First-principles data

Ta2Mo3 in I4/mmm, neutral Mo-site vacancy (8-fold site), supercell of 25 atoms, under molybdenum-rich conditions by PET-MAD-S 1.6 (machine-learned potential) => formation energy E_f 2.96 eV